Formula  System  Functional  Remark  per-bond log10 TST rate (rate in s⁻¹) for 1 M etchant at T = 80 °C
the aqueous oxidation of the In-As bond of In(OH)2(H2O)-AsH2 (a cluster model of InAs) by H2O2  6 further explicit waters, etchant at 1 mol/L, multistep oxidation  ωB97M-V/C-PCM//B3LYP-D4  this method missed its lab check; the change with temperature is unreliable; probably too high, as this functional overestimates saddles with a long O-O bond; the metal has fewer neighbors than in many solids, so may react far more easily than its film; the metal may hold too few waters; ωB97M-V's barriers on metals are below measured ones  -4.2
the aqueous cleavage of the Si-Si bond of Si(NH2)3-SiH3 (a cluster model of silicon-rich nitride) by F⁻  3 further explicit waters, etchant at 1 mol/L, associative path  ωB97M-V/C-PCM//B3LYP-D4  this method missed its lab check; the change with temperature is unreliable  1.9